Compound  Symmetry  System  Functional  Remark  Result
h-BN  P63/mmc  Al on B's site next to Be on B's site, at the measured lattice, charge 0, spin 1/2, about C1 symmetry, nucleus: N with 1 B at 1.41 Å, 1 Be at 1.59 Å and 1 Al at 1.79 Å, with the most spin  r²SCAN on HSE06 geometries  -  CQ(¹⁴N) 4.80 MHz; net spin within the atom's Voronoi cell 0.651 electrons
bare (1-102) surface of α-Al2O3  -  etch step CH3Cl(g) → CH3 (on 1 O) + Cl (on 1 Al) (CH3Cl breaking its C-Cl bond), supercell cross-section 1.22 nm²  r²SCAN+rVV10  -  out-of-plane dipole change per cell with the reaction products still adsorbed (relative to the surface before reaction, positive outwards) -0.27 e Å
Si2N2O on Si(001)  -  N atom (bonded to 3 Si at 1.74 to 1.80 Å; 1.5 Å from the defect's centre; 4.6 Å into the amorphous Si2N2O from the interface) at an N vacancy (charge +1; 4.6 Å into the amorphous Si2N2O from the interface) in a stack  PBEsol ΔSCF on HSE06 geometries  atoms' shifts narrowly missed their lab check; one small model of the interface  ΔEB(N 1s) referenced to the average line position inside the a-Si2N2O layer without the defect 0.54 eV; ΔE_init(N 1s) relative to the mean binding energy inside defect-free a-Si2N2O 0.80 eV; final-state contribution to the N 1s core-level shift relative to the mean line inside defect-free amorphous Si2N2O -0.26 eV
monoclinic HfO2  P21/c  complex formed by a substitutional barium impurity at the hafnium site and a substitutional tungsten impurity at the hafnium site (Ba_Hf–W_Hf), charge +1, spin 1/2, about C1 symmetry, nucleus: Hf with 8 O at 2.02 to 2.88 Å, 2.17 Å from the atom with the most spin  HSE06 hybrid DFT  a lower, rearranged state exists; the isotropic part lacks core polarization  smallest-magnitude principal value of the ¹⁷⁷Hf hyperfine tensor -9.23 MHz; ¹⁷⁷Hf A-tensor eigenvalue of intermediate magnitude -9.59 MHz; ¹⁷⁷Hf principal hyperfine coupling constant (largest in magnitude) -11.1 MHz
amorphous InGaZnO_x (In/Ga/Zn molar ratio 1/2/1)  -  Ga atom (bonded to 4 O; 2.52 Å from the defect) at interstitial H (charge +1; as a hydroxyl; nearest metals Ga at 2.5 Å, Ga at 2.5 Å, Zn at 2.9 Å, In at 3.0 Å and In at 4.0 Å)  r2SCAN meta-GGA  not checked against measurements; a learned potential made the glass; includes a lasting rearrangement of the glass; without the cell's charged background, about 0.2 eV higher per unit of positive charge; with the core hole its sign may differ  initial-state contribution to the Ga 1s binding energy shift from the average over Ga atoms in the defect-free film 0.13 eV; defect-induced initial-state shift in the Ga 1s binding energy of the same atom 0.29 eV
an O vacancy with added N near the interface of HfO2 on GaN(0001)  -  0.8 Å into the amorphous HfO2 from interface 1, the Ga face, (0001), of GaN against HfO2  HISS  one site in one model; includes a wider rearrangement of the stack; the same calculation in HSE06 missed its lab check  ε(+3/+2) − E_VBM, GaN 0.95 eV; ε(+2/+1) − E_VBM, GaN 1.28 eV; ε(+1/-1) − E_VBM, GaN 1.47 eV
MgO  Fm-3m  complex formed by a substitutional gallium impurity at the magnesium site and a substitutional lithium impurity at the magnesium site (Ga_Mg–Li_Mg), charge -1, spin 1/2, about C2v symmetry, nucleus: Mg with 6 O at 2.02 to 2.11 Å, 4.36 Å from the atom with the most spin, mean of 2 alike  PBEsol on HSE06 geometries  this charge is never the stable one  ²⁵Mg quadrupolar coupling constant CQ -4.34 MHz; net spin within the atom's Voronoi cell 0.010 electrons
GeS2 glass  -  reaction S-S + NH3 → S-NH2 + H-S of one molecule with one S-S bond, at one 2.06 Å bond picked as typical, with the attacked S bonded to 2 S, and the leaving S to 1 S and 1 Ge at an angle of 96° to the bond  transition-state theory on r²SCAN+rVV10  not checked against measurements; a learned potential made the glass; no tunnelling or back reaction  pre-exponential factor including the ZPE term at 25 °C (log10 of the value in s⁻¹) 13.7; lg k at 400 °C (rate constant k in s⁻¹, reactant molecule already beside the bond) -0.7; base-10 logarithm of the per-bond reaction rate in s⁻¹ under equilibrium with the gas phase (p = 1 bar, T = 400 °C) -4.5; pre-exponential factor including the ZPE term at 400 °C (log10 of the value in s⁻¹) 12.4; lg k at 900 °C (rate constant k in s⁻¹, reactant molecule already beside the bond) 4.4; base-10 logarithm of the per-bond reaction rate in s⁻¹ under equilibrium with the gas phase (p = 1 bar, T = 900 °C) -0.3